DFT results

With r²SCAN+rVV10, we obtain for NpOAt (P4/nmm) a calculated band gap of 1.34 eV.

Calculations on Cd interstitial migration in ordered Hg₀.₁₂₅Cd₀.₈₇₅Te (F4̄3m, No. 216) (ion charge: 2, path: the easiest) with r²SCAN+rVV10 on a learned potential's paths yield an activation barrier for hopping of 0.72 eV.

With r²SCAN+rVV10, we obtain for the neutral Sr vacancy (V(Sr)) in Sr₂CaP₄ (Fdd2, No. 43) (Sr-rich) a ΔEf of 4.73 eV.

With r²SCAN, we obtain for the (101) facet of Cr₃PdN (P4̄m2, No. 115) (terminated by CrPdN over 2 Cr) a workfunction of 4.35 eV.

Calculations on the (101̄1) facet of Ti₃NbAl₂C₂ (P3m1, No. 156) (terminated by a half-occupied layer of C over Al, Ti and Ti) with r²SCAN yield a workfunction of 4.34 eV.

Calculations on substitutional S on the N site (S(N)) in PbC₁₂N₄H₁₀Br₂ (P1̄, No. 2) (site 2i at 0.49 0.56 0.47) with r²SCAN+rVV10 with HSE06 band edges (remark: further charges may be stable) yield an E(1+/0) - E_VBM of 0.66 eV and an E_CBM - E(1+/0) of 1.83 eV.

Calculations on the Ca vacancy (V(Ca)) in Ca₂TiSnSi₂O₁₀ (P1̄, No. 2) with r²SCAN with HSE06 band edges yield an E(1−/2−) - E_VBM of 1.83 eV and an E_CBM - E(1−/2−) of 3.21 eV.

With HSE06, we obtain for the (101̄0) facet of Ge₃N₄ (germanium nitride) (P31c, No. 159) (terminated by Ge over Ge and 2 N, from the bulk band edges) an E_vac − E_VBM of 6.60 eV.

Calculations on Mo (molybdenum) (Im3̄m, No. 229) with r²SCAN yield a minimum Mo–Mo interatomic distance of 2.73 Å.

Calculations on the (100) facet of Sr₃SiO (Pnma, No. 62) (terminated by 2 Sr over Si, from the bulk band edges) with r²SCAN+rVV10 yield an E_vac − E_CBM of 1.35 eV.

Calculations on the (011) facet of breyite (calcium metasilicate) (P1̄, No. 2) (terminated by O over CaO₂) with r²SCAN yield a vertical relaxation of surface oxygen (negative towards the centre of the slab) of -0.02 Å.

Calculations on the neutral H vacancy (V(H)) in C₁₀H₁₄Cl₄CoN₄ (C2/c, No. 15) (site 8f at 0.23 0.41 0.9, H-rich) with r²SCAN+rVV10 yield a ΔEf of 2.19 eV.